According to PBE, OsGe₂ [C2/m] has a cell parameter a of 9.097 Å, a lattice parameter b of 3.134 Å, a c lattice constant of 7.760 Å and a unit cell parameter beta of 119.16 deg.

According to revPBE, rock-salt VO [Fm3̄m] has a longitudinal sound velocity of 6.46 km/s, a transverse sound velocity of 3.07 km/s and a Θ_D of 408 K. Experimentally, it has a Debye temperature of 614 K.